Relaxed structures from a DFT study of Cl on O's site next to Zn on Ga's site in Ga2O3 (C2/m)

They can include metastable forms and reference structures, such as a clean host or a free molecule. Learned potentials proposed many of the starting structures, and made any amorphous part.

A periodic cell (ClGa67O101Zn, charge +2), relaxed in HSE06:
170
Lattice="-3.3664 -4.563 -11.2802 -1.3865 -12.168 5.6401 -10.8923 6.084 -5.6401" pbc="T T T"
Ga -13.573 -1.512 -15.255
Ga -13.574 1.529 -15.26
O -13.108 -4.55 -13.491
O -13.125 -1.507 -13.486
O -13.119 1.525 -13.486
Ga -10.189 -3.055 -12.919
Ga -10.195 -0.013 -12.936
O -9.213 -4.6 -12.63
O -9.207 -1.532 -12.641
Ga -13.452 -6.067 -12.312
Ga -13.42 -3.032 -12.336
Ga -13.411 0.016 -12.321
O -5.357 -4.505 -11.718
O -11.544 -6.068 -11.647
O -11.556 -3.02 -11.649
O -11.542 -0.004 -11.644
O -7.342 -6.07 -11.105
O -13.608 -7.597 -10.924
O -13.613 -4.549 -10.931
O -7.454 -3.052 -10.923
O -13.617 -1.518 -10.934
Zn -9.123 -6.104 -10.423
Ga -5.523 -5.929 -10.405
Ga -5.565 -2.981 -10.254
Ga -11.719 -10.664 -10.224
Ga -11.766 -7.645 -10.208
Ga -11.744 -4.544 -10.212
Ga -11.693 -1.531 -10.247
Ga -11.71 1.515 -10.237
O -9.907 -7.723 -9.932
O -3.708 -6.09 -9.868
O -9.88 -4.505 -9.865
O -9.784 -1.539 -9.882
O -9.809 1.494 -9.891
Ga -8.83 -9.136 -9.585
Ga -8.795 -3.079 -9.608
Ga -8.8 -0.018 -9.625
O -12.058 -12.179 -9.062
O -12.115 -9.169 -9.06
O -12.094 -6.091 -9.08
O -5.854 -4.513 -9.12
O -12.109 -3.022 -9.066
O -5.917 -1.496 -9.073
O -12.064 -0.014 -9.095
O -12.019 3.038 -9.068
O -6.316 -7.205 -8.704
Cl -7.724 -6.428 -8.333
O -8.325 -12.211 -7.852
O -8.363 -9.176 -7.786
O -8.339 -3.062 -7.81
O -8.347 0.022 -7.846
Ga -5.449 -13.678 -7.301
Ga -5.485 -10.638 -7.325
Ga -11.588 -9.151 -7.311
Ga -11.58 -6.099 -7.332
Ga -5.444 -4.517 -7.327
Ga -11.58 -3.06 -7.319
Ga -5.449 -1.498 -7.305
Ga -11.559 -0.033 -7.349
Ga -11.57 3.033 -7.295
O -4.476 -9.111 -7.07
O -10.561 -7.615 -7.057
O -10.542 -4.592 -7.057
O -4.474 -12.145 -7.034
O -10.592 -10.662 -6.996
Ga -5.378 -7.57 -6.999
O -4.451 -6.031 -6.968
O -4.463 -3.017 -7.003
O -10.582 -1.546 -7.012
O -10.618 1.499 -6.98
O -10.606 4.56 -6.993
Ga -8.688 -13.721 -6.683
Ga -8.679 -10.733 -6.684
Ga -2.536 -3.032 -6.7
Ga -8.672 -1.473 -6.703
Ga -8.696 1.526 -6.661
Ga -8.771 -7.814 -6.471
Ga -8.748 -4.38 -6.473
O -6.791 -13.684 -6.008
O -6.797 -10.642 -5.993
O -12.918 -9.127 -6.007
O -12.908 -6.084 -6.031
O -6.826 -4.578 -6.029
O -6.802 -1.517 -6.01
O -6.802 1.522 -5.987
O -6.836 -7.622 -5.896
O -8.867 -6.087 -5.375
O -8.841 -12.177 -5.277
O -2.696 -4.551 -5.271
O -2.685 -1.522 -5.308
O -8.87 0.022 -5.274
O -8.867 3.033 -5.253
O -8.863 -9.185 -5.173
O -8.858 -2.986 -5.206
Ga -6.948 -12.157 -4.591
Ga -13.088 -7.617 -4.615
Ga -6.927 -3.017 -4.583
Ga -6.958 0.025 -4.604
Ga -6.967 3.037 -4.566
Ga -6.953 -9.146 -4.498
Ga -6.95 -6.08 -4.54
O -5.038 -15.198 -4.287
O -5.041 -12.163 -4.279
O -5.035 -9.112 -4.29
O -11.161 -7.615 -4.308
O -5.036 -6.094 -4.262
O -11.151 -4.549 -4.315
O -5.039 -3.052 -4.277
O -11.204 -1.495 -4.276
O -5.046 -0.007 -4.276
O -11.254 1.548 -4.221
Ga -4.054 -13.683 -3.985
Ga -4.058 -10.644 -3.988
Ga -4.022 -7.609 -3.96
Ga -10.207 -6.085 -3.992
Ga -4.041 -4.569 -3.984
Ga -4.042 -1.523 -4.043
Ga -10.213 0.022 -3.976
Ga -10.246 -9.154 -3.914
Ga -10.235 -3.007 -3.929
O -7.319 -1.504 -3.476
O -7.285 -10.659 -3.402
O -7.326 -7.589 -3.394
O -7.294 -4.549 -3.435
O -7.289 1.512 -3.413
O -3.522 -1.538 -2.297
O -3.589 -13.687 -2.217
O -3.6 -10.642 -2.217
O -9.757 -9.126 -2.165
O -3.604 -7.61 -2.193
O -9.752 -6.09 -2.225
O -3.601 -4.564 -2.193
O -9.72 -3.018 -2.188
O -3.595 1.517 -2.236
Ga -6.904 -1.508 -1.725
Ga -6.829 -10.644 -1.625
Ga -6.848 -7.594 -1.621
Ga -6.85 -4.539 -1.636
O -5.838 -12.161 -1.356
O -5.85 -9.114 -1.373
O -5.86 -6.063 -1.358
O -11.96 -4.539 -1.402
O -5.86 -3 -1.366
Ga -3.916 -12.168 -1.07
Ga -3.934 -9.14 -1.051
Ga -3.968 -6.104 -1.061
Ga -10.068 -4.563 -1.054
Ga -3.907 -3.019 -1.103
Ga -3.892 -0.011 -1.144
Ga -10.076 -7.596 -1.025
O -2.025 -9.144 -0.375
O -2.042 -6.133 -0.429
O -8.217 -4.599 -0.377
O -8.197 -7.609 -0.343
O -1.996 -3.07 -0.278
O -4.085 -10.651 0.348
O -4.092 -7.608 0.36
O -10.26 -6.105 0.36
O -4.07 -4.528 0.41
Ga -2.17 -4.72 0.848
Ga -2.19 -10.656 1.015
Ga -2.22 -7.649 1.046
O -6.434 -9.135 1.359
O -6.431 -6.106 1.388
Ga -5.441 -10.652 1.629
Ga -5.443 -7.623 1.659
O -2.496 -12.171 2.166
O -2.527 -9.147 2.198
O -2.554 -6.071 2.168
Ga -2.023 -12.149 3.925

A periodic cell (ClGa67O101Zn, charge +1, net moment 1 μB), relaxed in HSE06:
170
Lattice="-3.3664 -4.563 -11.2802 -1.3865 -12.168 5.6401 -10.8923 6.084 -5.6401" pbc="T T T"
Ga -13.553 1.521 -15.264
O -13.118 -4.56 -13.483
O -13.133 -1.511 -13.49
O -13.124 1.516 -13.483
Ga -10.243 -3.019 -12.917
Ga -10.212 -0.003 -12.935
O -9.225 -1.527 -12.632
O -9.274 -4.563 -12.443
Ga -13.47 -6.084 -12.333
Ga -13.48 -3.024 -12.348
Ga -13.462 0.004 -12.324
O -5.345 -4.53 -11.672
O -11.607 -3.019 -11.658
O -11.579 -6.067 -11.648
O -11.559 -0.003 -11.643
O -7.337 -6.076 -11.076
O -13.605 -7.593 -10.915
O -13.656 -4.56 -10.922
O -7.429 -3.045 -10.917
O -13.62 -1.514 -10.914
Ga -11.831 -4.547 -10.273
Ga -11.713 -10.663 -10.228
Ga -11.762 -7.649 -10.216
Zn -8.986 -6.185 -10.187
Ga -5.547 -6.087 -10.247
O -9.824 -4.447 -10.176
Ga -5.529 -3.035 -10.249
Ga -11.719 -1.509 -10.242
Ga -11.725 1.52 -10.239
O -9.915 -7.752 -9.931
O -3.644 -6.081 -9.936
O -9.792 -1.512 -9.905
O -9.813 1.522 -9.909
Ga -8.811 -9.152 -9.602
Ga -8.737 -2.985 -9.618
Ga -8.816 0.016 -9.621
O -12.059 -12.183 -9.066
O -12.123 -9.165 -9.059
O -5.855 -7.613 -9.091
O -12.005 -6.06 -9.091
O -5.844 -4.545 -9.095
O -12.028 -3.047 -9.086
O -5.915 -1.526 -9.078
O -12.057 -0.002 -9.076
O -12.04 3.046 -9.087
Cl -8.079 -6.067 -8.069
O -8.336 0.022 -7.851
O -8.345 -12.208 -7.847
O -8.361 -9.167 -7.812
O -8.382 -3.021 -7.83
Ga -5.474 -10.652 -7.301
Ga -11.596 -9.142 -7.307
Ga -5.468 -7.608 -7.297
Ga -11.573 -6.085 -7.311
Ga -5.448 -4.544 -7.302
Ga -11.594 -3.032 -7.305
Ga -5.452 -1.511 -7.305
Ga -11.601 0.004 -7.301
Ga -11.566 3.036 -7.316
O -10.568 -4.556 -7.073
O -4.477 -12.169 -7.016
O -10.602 -10.657 -7.002
O -4.49 -9.13 -7.001
O -10.589 -7.615 -7.022
O -4.493 -6.081 -6.992
O -4.46 -3.026 -7.005
O -10.605 -1.514 -7.009
O -10.589 1.511 -7.026
O -10.575 4.554 -7.035
Ga -8.691 -13.712 -6.682
Ga -8.686 -10.708 -6.69
Ga -2.541 -3.036 -6.704
Ga -8.692 -1.466 -6.69
Ga -8.688 1.532 -6.675
Ga -8.739 -7.757 -6.539
Ga -8.735 -4.424 -6.521
O -6.794 -13.695 -6.011
O -6.808 -10.658 -5.992
O -12.935 -9.126 -6.011
O -6.816 -7.628 -5.979
O -12.916 -6.076 -6.023
O -6.804 -4.523 -5.983
O -6.802 -1.516 -6.006
O -6.794 1.518 -5.99
O -8.855 -12.179 -5.275
O -8.86 -6.074 -5.298
O -2.714 -4.559 -5.28
O -2.694 -1.511 -5.305
O -8.85 0.003 -5.276
O -8.843 3.029 -5.265
O -8.864 -9.162 -5.219
O -8.86 -2.996 -5.23
Ga -6.966 -12.172 -4.59
Ga -6.952 -9.135 -4.558
Ga -13.092 -7.606 -4.608
Ga -6.954 -6.078 -4.571
Ga -6.93 -3.027 -4.576
Ga -6.956 0.013 -4.612
Ga -6.96 3.037 -4.581
O -5.017 -15.202 -4.282
O -5.058 -12.172 -4.267
O -5.054 -9.114 -4.256
O -11.174 -7.606 -4.292
O -5.052 -6.079 -4.264
O -11.166 -4.558 -4.309
O -5.036 -3.039 -4.274
O -11.196 -1.512 -4.268
O -5.056 -0.001 -4.252
O -11.18 1.514 -4.28
Ga -4.054 -13.681 -3.981
Ga -4.097 -10.644 -3.97
Ga -4.059 -7.596 -3.972
Ga -10.202 -6.084 -3.974
Ga -4.055 -4.564 -3.987
Ga -4.046 -1.517 -4.036
Ga -10.2 0.002 -3.98
Ga -10.207 3.04 -3.989
Ga -10.227 -9.133 -3.938
Ga -10.228 -3.027 -3.948
O -7.291 -10.654 -3.421
O -7.309 -7.595 -3.424
O -7.29 -4.547 -3.421
O -7.286 -1.497 -3.438
O -7.282 1.502 -3.412
O -3.577 -1.506 -2.28
O -3.582 -13.678 -2.215
O -3.596 -10.64 -2.21
O -9.724 -9.126 -2.188
O -3.598 -7.597 -2.2
O -9.733 -6.09 -2.214
O -3.603 -4.563 -2.212
O -9.725 -3.034 -2.197
O -3.636 1.5 -2.209
Ga -6.898 -1.53 -1.673
Ga -6.836 -10.643 -1.647
Ga -6.839 -7.595 -1.649
Ga -6.831 -4.548 -1.636
O -5.847 -12.164 -1.359
O -5.851 -9.12 -1.37
O -5.851 -6.074 -1.36
O -11.96 -4.55 -1.397
O -5.849 -3.006 -1.355
Ga -3.924 -12.163 -1.058
Ga -10.063 -4.572 -1.053
Ga -3.879 -3.026 -1.097
Ga -3.829 -0.022 -1.074
Ga -3.936 -9.119 -1.049
Ga -10.062 -7.603 -1.034
Ga -3.941 -6.075 -1.034
O -2.039 -9.132 -0.373
O -8.181 -7.612 -0.354
O -2.05 -6.088 -0.364
O -8.207 -4.588 -0.376
O -2.007 -3.072 -0.389
O -4.092 -10.653 0.358
O -4.098 -7.615 0.365
O -10.236 -6.097 0.355
O -4.099 -4.557 0.372
Ga -2.2 -10.646 1.03
Ga -2.217 -7.602 1.049
Ga -2.204 -4.568 1.034
O -6.435 -9.141 1.37
O -6.437 -6.114 1.391
Ga -5.441 -10.654 1.643
Ga -5.444 -7.625 1.658
O -2.515 -12.165 2.186
O -2.537 -9.135 2.196
O -2.557 -6.085 2.205
Ga -2.032 -12.167 3.955
Ga -2.089 -9.131 3.974

A periodic cell (ClGa67O101Zn), relaxed in HSE06:
170
Lattice="-3.3664 -4.563 -11.2802 -1.3865 -12.168 5.6401 -10.8923 6.084 -5.6401" pbc="T T T"
Ga -13.571 1.522 -15.267
O -13.107 -4.562 -13.486
O -13.138 -1.509 -13.493
O -13.133 1.516 -13.487
Ga -10.204 -3.059 -12.921
Ga -10.211 -0.014 -12.934
O -9.206 -4.584 -12.658
O -9.219 -1.533 -12.641
Ga -13.438 -6.079 -12.32
Ga -13.448 -3.03 -12.34
Ga -13.463 0.002 -12.325
O -11.553 -6.08 -11.653
O -5.375 -4.533 -11.668
O -11.583 -3.007 -11.663
O -11.561 0.005 -11.647
O -7.366 -6.086 -11.076
O -13.605 -7.605 -10.918
O -13.611 -4.56 -10.918
O -7.462 -3.045 -10.908
O -13.619 -1.503 -10.921
Ga -5.573 -6.085 -10.256
Ga -5.563 -3.04 -10.25
Ga -11.713 -10.659 -10.229
Ga -11.754 -7.635 -10.216
Zn -9.045 -6.086 -10.189
Ga -11.756 -4.534 -10.22
Ga -11.719 -1.512 -10.239
Ga -11.72 1.519 -10.243
O -9.905 -7.723 -9.941
O -3.659 -6.081 -9.938
O -9.907 -4.449 -9.944
O -9.806 -1.51 -9.894
O -9.807 1.515 -9.909
Ga -8.818 -9.127 -9.603
Ga -8.818 -3.047 -9.611
Ga -8.813 0 -9.622
O -12.056 -12.181 -9.067
O -12.115 -9.163 -9.061
O -5.851 -7.618 -9.089
O -12.077 -6.084 -9.074
O -5.853 -4.549 -9.092
O -12.121 -3.008 -9.064
O -5.904 -1.519 -9.079
O -12.066 0.007 -9.077
O -12.032 3.044 -9.092
Cl -8.065 -6.088 -8.052
O -8.335 0.026 -7.852
O -8.345 -12.208 -7.842
O -8.365 -9.168 -7.811
O -8.365 -3.008 -7.819
Ga -5.451 -13.692 -7.299
Ga -5.454 -10.654 -7.296
Ga -11.594 -9.145 -7.309
Ga -5.459 -7.615 -7.295
Ga -11.577 -6.087 -7.318
Ga -5.458 -4.548 -7.301
Ga -11.601 -3.029 -7.311
Ga -5.454 -1.513 -7.305
Ga -11.602 0.004 -7.304
Ga -11.576 3.038 -7.316
O -4.461 -12.172 -7.009
O -10.603 -10.663 -7.001
O -4.472 -9.133 -6.997
O -10.59 -7.617 -7.019
O -4.496 -6.081 -6.991
O -10.594 -4.555 -7.021
O -4.468 -3.032 -7.004
O -10.606 -1.513 -7.008
O -10.593 1.514 -7.026
O -10.589 4.559 -7.035
Ga -8.694 -13.721 -6.672
Ga -8.685 -10.709 -6.689
Ga -2.547 -3.04 -6.701
Ga -8.686 -1.47 -6.697
Ga -8.689 1.532 -6.675
Ga -8.737 -7.755 -6.537
Ga -8.741 -4.42 -6.544
O -6.794 -13.69 -6.005
O -6.798 -10.658 -5.993
O -12.935 -9.129 -6.014
O -6.803 -7.642 -5.97
O -12.919 -6.083 -6.018
O -6.804 -4.528 -5.977
O -6.799 -1.512 -6.007
O -6.796 1.523 -5.996
O -8.85 -12.175 -5.273
O -8.858 -6.084 -5.292
O -2.718 -4.556 -5.28
O -2.696 -1.516 -5.306
O -8.85 0.006 -5.282
O -8.852 3.035 -5.269
O -8.859 -9.165 -5.218
O -8.864 -3.007 -5.23
Ga -6.954 -12.172 -4.59
Ga -6.935 -9.139 -4.561
Ga -13.093 -7.605 -4.61
Ga -6.953 -6.081 -4.571
Ga -6.938 -3.032 -4.578
Ga -6.954 0.011 -4.602
Ga -6.963 3.035 -4.579
O -5.034 -15.201 -4.283
O -5.041 -12.163 -4.27
O -5.033 -9.123 -4.251
O -11.172 -7.61 -4.291
O -5.048 -6.083 -4.26
O -11.171 -4.561 -4.286
O -5.039 -3.04 -4.274
O -11.191 -1.513 -4.267
O -5.044 0.001 -4.285
O -11.178 1.51 -4.282
Ga -4.056 -13.685 -3.983
Ga -4.053 -10.646 -3.973
Ga -4.047 -7.598 -3.968
Ga -10.202 -6.087 -3.973
Ga -4.056 -4.563 -3.982
Ga -4.046 -1.517 -4.028
Ga -10.192 0 -3.981
Ga -10.215 3.043 -3.989
Ga -10.225 -9.139 -3.941
Ga -10.224 -3.03 -3.946
O -7.309 -1.512 -3.455
O -7.285 -10.652 -3.423
O -7.301 -7.602 -3.422
O -7.295 -4.557 -3.422
O -7.294 1.512 -3.423
O -3.535 -1.523 -2.287
O -3.596 -13.687 -2.213
O -3.598 -10.642 -2.2
O -9.731 -9.123 -2.188
O -3.61 -7.593 -2.19
O -9.737 -6.093 -2.21
O -3.6 -4.566 -2.208
O -9.729 -3.039 -2.193
O -3.594 1.512 -2.214
Ga -6.866 -1.518 -1.69
Ga -6.833 -10.645 -1.647
Ga -6.84 -7.597 -1.645
Ga -6.838 -4.549 -1.636
O -5.845 -12.166 -1.37
O -5.851 -9.12 -1.365
O -5.856 -6.075 -1.357
O -11.972 -4.558 -1.39
O -5.843 -3.02 -1.381
Ga -3.925 -12.167 -1.057
Ga -3.891 -3.023 -1.093
Ga -3.888 -0.027 -1.095
Ga -3.936 -9.12 -1.043
Ga -10.073 -7.602 -1.03
Ga -3.945 -6.072 -1.027
Ga -10.07 -4.572 -1.048
O -2.041 -9.127 -0.364
O -8.185 -7.612 -0.353
O -2.048 -6.09 -0.362
O -8.209 -4.596 -0.375
O -2.013 -3.076 -0.385
O -4.092 -10.65 0.362
O -4.099 -7.612 0.373
O -10.245 -6.099 0.36
O -4.099 -4.564 0.376
Ga -2.201 -10.646 1.034
Ga -2.203 -4.57 1.035
Ga -2.213 -7.603 1.051
O -6.434 -9.136 1.371
O -6.435 -6.103 1.394
Ga -5.44 -10.651 1.653
Ga -5.447 -7.618 1.665
O -2.516 -12.167 2.186
O -2.53 -9.131 2.203
O -2.546 -6.087 2.21
Ga -2.062 -12.167 3.963

A periodic cell (ClGa67O101Zn, charge +2), relaxed in DD-r2SCAN (26.5% exact exchange):
170
Lattice="-3.3153 -4.5262 -11.2031 -1.3831 -12.0698 5.6015 -10.7797 6.0349 -5.6015" pbc="T T T"
Ga -13.417 1.517 -15.151
Ga -13.415 -1.497 -15.146
O -12.953 -4.514 -13.395
O -12.971 -1.494 -13.39
O -12.967 1.514 -13.39
Ga -10.077 -3.03 -12.827
Ga -10.085 -0.012 -12.845
O -9.1 -1.518 -12.554
O -9.109 -4.565 -12.539
Ga -13.307 -6.017 -12.223
Ga -13.274 -3.008 -12.248
Ga -13.264 0.018 -12.232
O -11.413 -6.018 -11.559
O -5.286 -4.466 -11.628
O -11.428 -2.996 -11.562
O -11.413 -0.003 -11.557
O -7.259 -6.018 -11.022
O -13.468 -7.534 -10.851
O -13.473 -4.511 -10.858
O -13.476 -1.504 -10.861
O -7.371 -3.029 -10.849
Zn -9.041 -6.055 -10.381
Ga -5.46 -5.882 -10.323
Ga -11.597 -10.577 -10.153
Ga -5.498 -2.957 -10.181
Ga -11.57 -1.517 -10.174
Ga -11.587 1.504 -10.163
Ga -11.647 -7.583 -10.135
Ga -11.624 -4.505 -10.138
O -9.806 -7.662 -9.855
O -3.66 -6.04 -9.793
O -9.778 -4.469 -9.786
O -9.681 -1.528 -9.808
O -9.705 1.481 -9.818
Ga -8.7 -0.019 -9.555
Ga -8.73 -9.061 -9.516
Ga -8.693 -3.056 -9.538
O -5.79 -4.473 -9.051
O -11.941 -12.08 -8.997
O -12.001 -9.095 -8.995
O -11.981 -6.041 -9.015
O -11.994 -2.995 -9
O -5.856 -1.484 -9.008
O -11.947 -0.013 -9.028
O -11.901 3.015 -9.002
O -6.25 -7.141 -8.646
Cl -7.656 -6.367 -8.281
O -8.228 -12.109 -7.795
O -8.242 -3.037 -7.753
O -8.251 0.021 -7.789
O -8.264 -9.101 -7.732
Ga -5.429 -10.552 -7.271
Ga -11.476 -9.075 -7.259
Ga -11.468 -6.049 -7.281
Ga -5.385 -4.477 -7.272
Ga -11.468 -3.035 -7.266
Ga -5.391 -1.483 -7.252
Ga -11.447 -0.033 -7.293
Ga -5.395 -13.566 -7.249
Ga -11.46 3.01 -7.24
O -4.421 -12.046 -6.986
O -4.421 -9.038 -7.021
O -10.452 -7.552 -7.008
Ga -5.318 -7.508 -6.953
O -10.434 -4.555 -7.008
O -4.408 -2.988 -6.95
O -10.472 -1.534 -6.963
O -10.482 -10.573 -6.949
O -4.397 -5.98 -6.921
O -10.509 1.488 -6.931
O -10.495 4.523 -6.944
Ga -8.582 -1.462 -6.652
Ga -8.596 -13.607 -6.634
Ga -8.589 -10.642 -6.633
Ga -2.501 -3.006 -6.649
Ga -8.605 1.514 -6.614
Ga -8.676 -7.746 -6.43
Ga -8.655 -4.347 -6.431
O -6.718 -13.571 -5.96
O -12.787 -9.052 -5.958
O -12.776 -6.033 -5.981
O -6.751 -4.54 -5.981
O -6.727 -1.504 -5.964
O -6.722 -10.554 -5.944
O -6.763 -7.559 -5.858
O -6.728 1.512 -5.94
O -8.778 -6.037 -5.338
O -2.656 -1.507 -5.269
O -8.755 -12.078 -5.241
O -2.668 -4.512 -5.234
O -8.77 -2.961 -5.174
O -8.782 0.023 -5.239
O -8.779 3.009 -5.219
O -8.776 -9.112 -5.142
Ga -6.88 -12.059 -4.556
Ga -12.96 -7.553 -4.579
Ga -6.859 -2.993 -4.553
Ga -6.889 0.027 -4.572
Ga -6.885 -9.073 -4.468
Ga -6.882 -6.029 -4.509
Ga -6.898 3.014 -4.534
O -4.987 -15.074 -4.251
O -4.986 -9.035 -4.256
O -11.053 -7.552 -4.273
O -11.042 -4.51 -4.279
O -4.991 -12.064 -4.243
O -4.986 -6.044 -4.229
O -4.989 -3.026 -4.239
O -11.096 -1.48 -4.24
O -4.997 -0.006 -4.238
O -11.143 1.538 -4.183
Ga -4.007 -13.57 -3.952
Ga -4.012 -10.556 -3.956
Ga -10.099 -6.034 -3.964
Ga -3.994 -4.531 -3.951
Ga -3.995 -1.51 -4.008
Ga -10.141 -9.081 -3.886
Ga -3.974 -7.546 -3.928
Ga -10.128 -2.98 -3.9
Ga -10.106 0.024 -3.945
O -7.258 -1.491 -3.454
O -7.221 -10.572 -3.375
O -7.261 -7.526 -3.371
O -7.23 -4.51 -3.408
O -7.225 1.501 -3.386
O -3.48 -1.523 -2.273
O -3.546 -13.575 -2.197
O -3.558 -10.554 -2.198
O -3.562 -7.546 -2.174
O -9.652 -6.04 -2.208
O -3.559 -4.524 -2.173
O -9.618 -2.992 -2.171
O -3.554 1.506 -2.216
O -9.656 -9.052 -2.15
Ga -6.852 -1.494 -1.718
Ga -6.77 -10.556 -1.612
Ga -6.789 -7.53 -1.61
Ga -6.791 -4.499 -1.623
O -5.793 -9.037 -1.364
O -11.847 -4.5 -1.392
O -5.806 -2.97 -1.351
O -5.782 -12.06 -1.345
O -5.805 -6.011 -1.35
Ga -3.879 -12.067 -1.057
Ga -3.87 -2.993 -1.087
Ga -3.854 -0.007 -1.128
Ga -3.897 -9.063 -1.039
Ga -9.981 -7.534 -1.017
Ga -3.929 -6.052 -1.048
Ga -9.974 -4.525 -1.044
O -2.007 -9.068 -0.365
O -2.023 -6.081 -0.416
O -8.14 -4.561 -0.368
O -8.12 -7.547 -0.336
O -1.979 -3.044 -0.268
O -4.053 -10.563 0.346
O -4.061 -7.544 0.358
O -10.17 -6.054 0.356
O -4.039 -4.487 0.408
Ga -2.156 -4.676 0.853
Ga -2.176 -10.568 1.012
Ga -2.205 -7.583 1.041
O -6.381 -9.06 1.355
O -6.38 -6.056 1.383
Ga -5.391 -10.564 1.623
Ga -5.394 -7.559 1.652
O -2.487 -12.07 2.156
O -2.518 -9.071 2.186
O -2.545 -6.018 2.158
Ga -2.02 -12.05 3.903

A periodic cell (ClGa67O101Zn, charge +1, net moment 1 μB), relaxed in DD-r2SCAN (26.5% exact exchange):
170
Lattice="-3.3153 -4.5262 -11.2031 -1.3831 -12.0698 5.6015 -10.7797 6.0349 -5.6015" pbc="T T T"
Ga -13.392 1.508 -15.158
O -12.958 -4.524 -13.386
O -12.972 -1.501 -13.396
O -12.968 1.503 -13.39
Ga -10.102 -3.019 -12.826
Ga -10.097 -0.009 -12.847
O -9.111 -1.519 -12.546
O -9.14 -4.539 -12.382
Ga -13.323 -3 -12.262
Ga -13.317 -6.036 -12.245
Ga -13.309 0.002 -12.239
O -11.432 -6.006 -11.553
O -5.283 -4.492 -11.59
O -11.455 -3.013 -11.56
O -11.425 -0.008 -11.558
O -7.249 -6.029 -11.003
O -13.525 -4.525 -10.851
O -13.461 -7.527 -10.844
O -7.35 -3.023 -10.844
O -13.469 -1.508 -10.844
Ga -11.585 -10.576 -10.159
Zn -8.893 -6.146 -10.159
Ga -5.481 -6.036 -10.179
Ga -11.735 -4.509 -10.191
Ga -5.458 -3.017 -10.188
Ga -11.586 -1.5 -10.17
Ga -11.598 1.508 -10.169
Ga -11.639 -7.587 -10.145
O -9.724 -4.405 -9.971
O -3.594 -6.031 -9.864
O -9.811 -7.693 -9.85
O -9.678 -1.499 -9.824
O -9.706 1.514 -9.838
Ga -8.712 0.025 -9.55
Ga -8.703 -9.078 -9.534
Ga -8.592 -2.926 -9.52
O -11.937 -12.084 -9.003
O -12.005 -9.092 -8.996
O -5.787 -7.551 -9.028
O -11.891 -6.011 -9.024
O -5.778 -4.506 -9.031
O -11.925 -3.017 -9.017
O -5.861 -1.52 -9.016
O -11.932 -0.003 -9.013
O -11.917 3.021 -9.024
Cl -8 -6.016 -8.028
O -8.244 -12.107 -7.793
O -8.26 -9.093 -7.757
O -8.263 -2.988 -7.753
O -8.236 0.022 -7.793
Ga -11.48 -9.071 -7.258
Ga -11.456 -6.036 -7.258
Ga -5.386 -4.508 -7.25
Ga -11.48 -3.004 -7.252
Ga -5.396 -1.5 -7.256
Ga -11.448 3.013 -7.266
Ga -5.413 -10.565 -7.25
Ga -5.406 -7.548 -7.247
Ga -11.482 0.005 -7.249
O -4.421 -12.071 -6.97
O -10.489 -10.574 -6.956
O -4.43 -9.057 -6.955
O -10.478 -7.555 -6.973
O -10.452 -4.515 -7.038
O -4.403 -3.001 -6.959
O -10.489 -1.502 -6.962
O -10.473 1.5 -6.979
O -10.463 4.52 -6.989
O -4.434 -6.033 -6.946
Ga -2.503 -3.012 -6.657
Ga -8.595 -13.601 -6.64
Ga -8.592 -10.619 -6.642
Ga -8.596 -1.449 -6.627
Ga -8.591 1.523 -6.626
Ga -8.644 -7.691 -6.499
Ga -8.639 -4.392 -6.472
O -6.72 -13.585 -5.964
O -12.8 -9.054 -5.966
O -12.781 -6.025 -5.977
O -6.721 -1.501 -5.956
O -6.731 -10.572 -5.946
O -6.741 -7.564 -5.938
O -6.725 -4.491 -5.937
O -6.717 1.507 -5.944
O -8.771 -6.024 -5.266
O -2.66 -1.499 -5.274
O -8.766 -12.081 -5.24
O -8.775 -9.088 -5.188
O -2.681 -4.525 -5.247
O -8.77 -2.973 -5.193
O -8.759 0.006 -5.239
O -8.754 3.006 -5.232
Ga -6.899 -12.077 -4.557
Ga -12.962 -7.544 -4.576
Ga -6.88 0.014 -4.574
Ga -6.884 -9.062 -4.528
Ga -6.879 -6.029 -4.541
Ga -6.859 -3.002 -4.542
Ga -6.888 3.011 -4.546
O -4.963 -15.08 -4.25
O -11.063 -7.542 -4.259
O -11.053 -4.519 -4.279
O -5.011 -12.078 -4.234
O -5.005 -9.037 -4.224
O -4.996 -6.033 -4.233
O -4.982 -3.016 -4.24
O -11.084 -1.499 -4.233
O -4.997 -0.002 -4.226
O -11.067 1.501 -4.245
Ga -4.005 -13.57 -3.952
Ga -4.004 -4.529 -3.959
Ga -3.994 -1.506 -4.007
Ga -10.098 3.016 -3.959
Ga -4.061 -10.559 -3.941
Ga -10.118 -9.056 -3.911
Ga -4.005 -7.537 -3.944
Ga -10.094 -6.033 -3.946
Ga -10.118 -3.001 -3.916
Ga -10.089 0.002 -3.947
O -7.226 -10.569 -3.397
O -7.245 -7.533 -3.402
O -7.22 -4.511 -3.396
O -7.224 -1.488 -3.416
O -7.214 1.491 -3.385
O -3.517 -1.503 -2.268
O -3.535 -13.567 -2.2
O -3.553 -10.555 -2.197
O -9.62 -9.05 -2.173
O -3.552 -7.537 -2.184
O -9.629 -6.039 -2.199
O -3.556 -4.53 -2.197
O -9.619 -3.008 -2.178
O -3.578 1.493 -2.197
Ga -6.819 -1.502 -1.667
Ga -6.775 -10.557 -1.634
Ga -6.778 -7.533 -1.639
Ga -6.767 -4.507 -1.623
O -5.788 -12.067 -1.358
O -5.792 -9.045 -1.365
O -5.792 -6.024 -1.354
O -11.846 -4.514 -1.39
O -5.787 -2.979 -1.341
Ga -3.885 -12.065 -1.05
Ga -3.835 -3.005 -1.093
Ga -3.819 -0.025 -1.081
Ga -3.897 -9.046 -1.041
Ga -9.964 -7.541 -1.025
Ga -3.901 -6.027 -1.025
Ga -9.966 -4.536 -1.044
O -2.017 -9.057 -0.364
O -2.026 -6.04 -0.357
O -8.127 -4.549 -0.369
O -1.983 -3.05 -0.382
O -8.101 -7.549 -0.347
O -4.057 -10.565 0.35
O -10.143 -6.046 0.349
O -4.063 -7.552 0.359
O -4.063 -4.519 0.366
Ga -2.183 -10.559 1.024
Ga -2.199 -7.539 1.042
Ga -2.184 -4.53 1.028
O -6.378 -9.066 1.364
O -6.38 -6.063 1.385
Ga -5.386 -10.566 1.634
Ga -5.391 -7.563 1.647
O -2.502 -12.066 2.171
O -2.524 -9.06 2.182
O -2.544 -6.035 2.191
Ga -2.033 -12.069 3.93
Ga -2.083 -9.057 3.947
